rock salt-type GaN:Sc (29.2% of cations), zero pressure, one Ga34Sc14N48 SQS | PBEsol (remark: the same calculation in r2SCAN+rVV10 missed its lab check) | energy relative to the wurtzite phase: 385.7 meV per formula unit
formation of neutral [Sr(HPO4)(H2O)7] and H⁺ from the [Sr(H2PO4)(H2O)7]⁺ cation in water, ligand, in any protonation state: phosphate | LC-ωPBE-D3(BJ)/SMD//B3LYP-D4 with no outer waters and a literature proton hydration energy (remark: the same calculation in ωB97M-V/SMD missed its lab check; the method's mean absolute error on like measurements is 4.1 log units) | pKa at 25 °C: 8.6
4H-silicon carbide, (N_C + N_i) complex, 4H, C(k) site, q = +1, S = 1/2, approx. Cs symmetry | PBEsol on HSE06 geometries | net spin on all the C atoms: 0.76 electrons | net spin on all the N atoms: 0.09 electrons | net spin on all the Si atoms: 0.15 electrons
gas-phase reaction WF3 → WF2 + F | a collision-limit estimate on ωB97M(2)//PBE0-D3(BJ) with Lindemann falloff (remark: not checked against measurements; spin-orbit coupling is treated only roughly; a ground state's spin is unsure) | log10 of an upper bound on the rate constant in s⁻¹ (300 °C, in 100 Pa of N2): -33.0